Simulation summary

## Ga2AlBP4 in P3m1
r2SCAN+SOC results
formation energy: -0.36 eV/atom

## VWIrAu in Pmmm
r2SCAN+rVV10 results
formation energy: -0.04 eV/atom

## Sr3Sc2O5Te in P4/mmm
r2SCAN results
remark: without LO-TO splitting
highest zone-center phonon: 750 cm-1

## rock-salt stannous telluride in Fm-3m, [001] axis strained uniaxially by -0.75%
HISS results
theoretical band gap: 0.33 eV
measured: unstrained SnTe (NaCl type, Fm-3m): band gap 0.18 eV (300 K)